First-principles data

crystal, system, theory, remark, result
H3PO4-mediated Si–N bond cleavage in the Si(NHSiH3)2(NH2)-NHSiH3 cluster model of SiN_x in water, "with 3 extra explicit water molecules and 1 M etchant, via an associative route", LC-ωPBE-D3(BJ)/SMD//B3LYP-D4, this method missed its lab check; the change with temperature is unreliable; ωB97M-V's Si-N barriers are far below those from measured etch rates, "log₁₀(k_TST/s⁻¹) per bond (80 °C, [etchant] = 1 M) 7.6; log₁₀(k_TST/s⁻¹) per bond (160 °C, [etchant] = 1 M) 7.2"
"NH2/NH-terminated β-Si3N4(0001) (6.0 NH2/nm², 6.0 NH/nm²)", "etch step (*N)2(*NH)Si(SH) + HF(g) + H2O(g) → (*N)2(*NH)SiF + H2O(g) + H2S(g) (HF replacing SH, with H2O as the proton's relay), simulation cell of 1.50 nm²", transition-state theory on r2SCAN+rVV10, "this method missed its lab check on barriers; a barrierless path may exist; a higher saddle may lie on the way; a lower adsorbed state, with the proton already passed, may exist", "log10 of the forward rate constant (s⁻¹) at 25 °C, starting from the adsorbed reactant -15.7; log10 of the forward rate constant (s⁻¹) at 250 °C, starting from the adsorbed reactant -3.6; log10 of the forward rate constant (s⁻¹) at 600 °C, starting from the adsorbed reactant 2.8"
organosilicate glass (SiCOH) with CH3/Si = 1/3 (Si30C10O55H30 model), "reaction Si-O + HF → Si-F + H-O of one molecule with one Si-O bond, one representative site, d(Si–O) = 1.6 Å, ∠Si–O–Si = 164°, attacked Si bound to 4 O, leaving O to 2 Si", PBE0-D3(BJ) on r2SCAN+rVV10 geometries, the glass is a bond-switching model; the highest of 2 saddles; a higher saddle may lie on the way, calculated transition-state band gap at Γ 8.05 eV
low-density a-InGaZnO4 model with ρ = 5.24 g·cm⁻³, "O atom (bonded to 1 In, 1 Ga and 1 Zn; to 2 In, 1 Ga and 1 Zn without the defect; 2.82 Å from the defect) at an O vacancy holding two H (charge 0; as two H on metals; the missing O was bonded to 2 In and 1 Ga; nearest metals Ga at 1.8 Å, In at 2.3 Å, In at 2.4 Å, Ga at 3.2 Å and Ga at 3.4 Å)", r2SCAN meta-GGA, not checked against measurements; a learned potential made the glass; with the core hole its sign may differ, initial-state contribution to the O 1s binding energy shift from the average over O atoms in the defect-free film 0.39 eV; initial-state O 1s core-level binding energy shift relative to the same atom in the defect-free structure -0.14 eV
"Hf-doped β-Ga2O3 (C2/m, 2.5% of Ga sites substituted, 9.5×10²⁰ cm⁻³)", "periodically repeated neutral dopants, site with 6 O neighbors, r2SCAN lattice constants of the pristine host, no SOC", HSE06 on r2SCAN geometries, not checked against measurements, E_F − E_C (undoped host with the same number of electrons in jellium) 1.071 eV
low quartz (silicon dioxide), "point defect Li_i, charge 0, spin 1/2, about C1 symmetry, nucleus: O with 2 Si at 1.62 to 1.71 Å, 1.71 Å from the atom with the most spin", HSE06 hybrid DFT, this charge is never the stable one; its structure isn't quite that of the measured centre, p-orbital spin population in the atom's PAW sphere 0.098 electrons
magnesia (MgO), "point defect Be_Mg, neutral, Be relaxed off-center", PBEsol (partly with r2SCAN force constants) + T-matrix and Boltzmann transport, the same calculation in r2SCAN missed its lab check, defect density required to reduce the lattice thermal conductivity by 10% at 300 K 4e+19 cm⁻³; defect density required to reduce the lattice thermal conductivity by 50% at 300 K 6.6e+20 cm⁻³
formation of Si(CH3)(OC(CH3)(CHC(CH3)(O)))* and CH3* from Si(CH3)2(OC(CH3)(CHC(CH3)(O)))* on the Ru(0001) slab, -, RPBE//rev-vdW-DF2, not checked against measurements, Δ_rE for separately adsorbed species -0.37 eV